According to r2SCAN+rVV10, CdZn2TeSe2 (space group Cc) has a calculated density of 5.60 g/cc, an E_compound − E_competing phases of 32 meV/atom and a cohesive energy of the solid of 2.79 eV atom⁻¹.
According to r2SCAN+rVV10, YReNSeF2 (space group P1) has a calculated density of 6.89 g/cc, an E_compound − E_competing phases of 336 meV/atom and a cohesive energy of the solid of 5.68 eV atom⁻¹.